Simulation summary

compound & space group & case & theory & V/N [Å³ per atom] \\
\hline
Zr2TiPtSi4 & Pm & +1% biaxial strain in the (100) plane & DFT (PBE) & 16 \\